Formula; Symmetry; Case; Method; Remark; Result
(100) orthorhombic MoV surface; Pmmn, orthorhombic; t_film = 9.2 Å; HSE06 hybrid DFT; -; work function 4.08 eV
trigonal NiFe2Mn; P3m1, trigonal; -; MACE-MPA-0 (machine-learned potential); without LO-TO splitting; maximum zone-center phonon frequency (no LO-TO splitting) 233 1/cm